Computed values

formula	symmetry	case	theory	remark	result
TiPd2	I4/mmm	under uniaxial strain of +3% in the [100] direction, other dimensions fixed	r2SCAN	-	DOS near EF (about ±0.2 eV) 0.627 states/eV per atom; mean magnitude of the group velocity on the Fermi surface 3.328 10⁵ m/s; energy relative to the unstrained structure 6.214 meV per atom; uniaxial stress (+ tensile, − compressive) 4.709 GPa
NbTiSb	P4/nmm	-	r²SCAN+D3(BJ)-ATM	-	DOS near EF (about ±0.2 eV) 0.717 states/eV per atom
Ga2Al2As3Bi	R3m	-	PBEsol	-	DOS near EF (about ±0.2 eV) 0.076 states/eV per atom; Voigt–Reuss–Hill shear modulus 31.20 GPa; Young's modulus (Voigt–Reuss–Hill average) 79.87 GPa; elastic stiffness constant C11 106.4 GPa; elastic stiffness constant C12 41.73 GPa; elastic stiffness constant C13 32.56 GPa
LaPdIn3	I4mm	-	r2SCAN	-	DOS near EF (about ±0.2 eV) 0.451 states/eV per atom; isotropically averaged Drude plasma energy 4.674 eV; free-carrier plasma energy in the ab plane 4.831 eV; Drude plasma energy ħω_p along the c axis 4.342 eV; product of resistivity and electron mean free path, averaged over directions 15.88 10⁻¹⁶ Ω m²; bulk resistivity × MFP, basal plane 14.96 10⁻¹⁶ Ω m²
CuO	P42/mmc	-	PBEsol	-	DOS near EF (about ±0.2 eV) 0.546 states/eV per atom; mean magnitude of the group velocity on the Fermi surface 3.053 10⁵ m/s; isotropically averaged Drude plasma energy 3.703 eV; free-carrier plasma energy in the ab plane 3.116 eV; Drude plasma energy ħω_p along the c axis 4.658 eV; product of resistivity and electron mean free path, averaged over directions 11.90 10⁻¹⁶ Ω m²
Zn5TeSe4	Immm	-	optB86b-vdW	-	DOS near EF (about ±0.2 eV) 0.264 states/eV per atom
BaAuSi	Pmma	-	optPBE-vdW	doubtful	DOS near EF (about ±0.2 eV) 0.402 states/eV per atom
HfTiIn	P4/nmm	-	r²SCAN+SOC	-	DOS near EF (about ±0.2 eV) 0.887 states/eV per atom
Ca3AuN	Pm-3m	-	LDA	-	DOS near EF (about ±0.2 eV) 0.487 states/eV per atom
Ba2CuZn	R3m	-	HSE06+D3(BJ)	-	DOS near EF (about ±0.2 eV) 0.742 states/eV per atom; mean magnitude of the group velocity on the Fermi surface 4.322 10⁵ m/s
Cu3Au-type HfIr3	-	-	LDA	-	DOS near EF (about ±0.2 eV) 0.672 states/eV per atom; mean magnitude of the group velocity on the Fermi surface 5.237 10⁵ m/s
BiGa3Te6	R3m	lattice parameters set to BiSb3Te6 values	rVV10	-	DOS near EF (about ±0.2 eV) 0.452 states/eV per atom
MgGaP	P4/nmm	-	PBEsol+D3(BJ)	-	DOS near EF (about ±0.2 eV) 0.372 states/eV per atom
Ti3Cd	P63/mmc	-	vdW-DF2	-	DOS near EF (about ±0.2 eV) 1.740 states/eV per atom
HfAlC2	P4/mmm	+2.4% uniaxial strain along [001], other dimensions held	HSE06	-	DOS near EF (about ±0.2 eV) 0.514 states/eV per atom; mean magnitude of the group velocity on the Fermi surface 4.687 10⁵ m/s; energy relative to the unstrained structure 7.413 meV per atom; uniaxial stress (+ tensile, − compressive) 8.076 GPa
BaTiP2	R-3m	on the lattice of BaZrP2	r2SCAN	-	DOS near EF (about ±0.2 eV) 0.209 states/eV per atom; mean magnitude of the group velocity on the Fermi surface 4.276 10⁵ m/s
ZrReSi	P-62m	-	r²SCAN+D3(BJ)-ATM+SOC	-	DOS near EF (about ±0.2 eV) 0.276 states/eV per atom
ZrPtCu2	Cmcm	-	SOGGA	-	DOS near EF (about ±0.2 eV) 0.555 states/eV per atom
InGa3N2As2	R3m	-	PBEsol	-	DOS near EF (about ±0.2 eV) 0.255 states/eV per atom; Voigt–Reuss–Hill shear modulus 29.53 GPa; Young's modulus (Voigt–Reuss–Hill average) 79.40 GPa; elastic stiffness constant C11 116.7 GPa; elastic stiffness constant C12 57.54 GPa; elastic stiffness constant C13 63.90 GPa
TaZr3CN3	Pmm2	lattice parameters set to HfZr3CN3 values	PBEsol	doubtful: the k-mesh, or the interpolation on it, may be too coarse	DOS near EF (about ±0.2 eV) 0.330 states/eV per atom
Sc2TiN	Immm	-	PBEsol	-	DOS near EF (about ±0.2 eV) 0.847 states/eV per atom; mean magnitude of the group velocity on the Fermi surface 2.265 10⁵ m/s; Voigt–Reuss–Hill shear modulus 51.93 GPa; Young's modulus (Voigt–Reuss–Hill average) 133.6 GPa; isotropically averaged Drude plasma energy 2.999 eV; product of resistivity and electron mean free path, averaged over directions 14.76 10⁻¹⁶ Ω m²
Ni7Ge	Fm-3m	-	r²SCAN+rVV10	-	DOS near EF (about ±0.2 eV) 0.892 states/eV per atom; degree of spin polarisation around EF -61.84 %; largest on-site spin moment 0.850 μ_B
ScZr2Al	I4/mmm	-	HISS+SOC	-	DOS near EF (about ±0.2 eV) 1.023 states/eV per atom; mean magnitude of the group velocity on the Fermi surface 3.723 10⁵ m/s
Hf6Ga2C	P4/mmm	on the lattice of Ti6Ga2C	r2SCAN	-	DOS near EF (about ±0.2 eV) 0.564 states/eV per atom
ZrHf2Mo	P4/mmm	-	vdW-DF3-opt1	-	DOS near EF (about ±0.2 eV) 1.478 states/eV per atom; mean magnitude of the group velocity on the Fermi surface 3.569 10⁵ m/s
V3Au	Cmmm	-	PBEsol	-	DOS near EF (about ±0.2 eV) 1.089 states/eV per atom; mean magnitude of the group velocity on the Fermi surface 2.652 10⁵ m/s; isotropically averaged Drude plasma energy 4.826 eV; product of resistivity and electron mean free path, averaged over directions 8.313 10⁻¹⁶ Ω m²
TaAu5	C2/m	at 6 gigapascals	HSE06	-	DOS near EF (about ±0.2 eV) 0.316 states/eV per atom
AlTe	Fm-3m	-0.75% uniaxial strain along [001]	vdW-DF-C09	-	DOS near EF (about ±0.2 eV) 0.449 states/eV per atom; mean magnitude of the group velocity on the Fermi surface 9.635 10⁵ m/s; energy relative to the unstrained structure 0.520 meV per atom; uniaxial stress (+ tensile, − compressive) -0.873 GPa
NbMoPt4	Pmmm	-	HISS	-	DOS near EF (about ±0.2 eV) 0.380 states/eV per atom
TiAgB	Cmcm	biaxially strained by +2.4% in the (100) plane	HSE06	-	DOS near EF (about ±0.2 eV) 0.332 states/eV per atom; energy relative to the unstrained structure 12.00 meV per atom; average in-plane stress (σxx + σyy)/2 (tensile > 0) 6.345 GPa
Sn2GeSi	P-6m2	-	PBEsol	-	DOS near EF (about ±0.2 eV) 0.034 states/eV per atom; Voigt–Reuss–Hill shear modulus 34.34 GPa; Young's modulus (Voigt–Reuss–Hill average) 85.78 GPa; elastic stiffness constant C11 107.2 GPa; elastic stiffness constant C12 36.63 GPa; elastic stiffness constant C13 25.52 GPa
Ta3Pt4	I4/mmm	-	PBEsol	-	DOS near EF (about ±0.2 eV) 0.482 states/eV per atom; Voigt–Reuss–Hill shear modulus 85.06 GPa; Young's modulus (Voigt–Reuss–Hill average) 230.4 GPa; elastic stiffness constant C11 317.6 GPa; elastic stiffness constant C12 278.4 GPa; elastic stiffness constant C13 190.0 GPa